Simulation summary

ZrSc2CaO6 (#146), +1.2% shear strain between [11-20] and [0001] / HSE / computed VBM–CBM gap 6.12 eV
Bi2ScNaO6 (#146), +3% biaxial strain in the (0001) plane, other dimensions held / GGA-PBEsol / wavenumber of the lowest-lying optical phonon at the Brillouin zone centre (negative if imaginary) 98.40 cm^-1
Al4InSb5 (#119), -1.6% biaxial strain in the (001) plane / DFT-LDA / computed VBM–CBM gap 0.94 eV
Ta2NbIr (Ama2) / HSE / computed VBM–CBM gap 0.00 eV
HfCu2Sr2Se5 (#12) / HSE / formation enthalpy -1.44 eV per atom
In2PSb (#160) / HSE / elastic stiffness c44 24.24 GPa / Hill-averaged Poisson ratio 0.280 / theoretical Vickers hardness (Hv, empirical model) 4.153 GPa / vL (polycrystal) 4.140 km s⁻¹ / polycrystalline transverse sound velocity 2.287 km s⁻¹ / elastic Debye temperature θD 243.7 K
TaLuO4 (#36) / HSEsol / computed VBM–CBM gap 5.15 eV
InY3O (#221) / MACE-MPA-0 (machine-learned potential) / vL (polycrystal) 4.746 km s⁻¹ / polycrystalline transverse sound velocity 2.807 km s⁻¹ / elastic Debye temperature θD 328.3 K
La4Ni3PtZn2 (Cm) / PET-OMat-S (machine-learned potential) / formation enthalpy -0.51 eV per atom
YInS3 (Pnma) / GGA-PBEsol (remark: doubtful) / effective mass of electrons 0.63 m_0
Ta2SbAsO10 (#81) / r2SCAN+D3(BJ)-ATM / formation enthalpy -2.17 eV per atom
Cu3Ag2 (#12) / r²SCAN / V/N 14.0 A^3/atom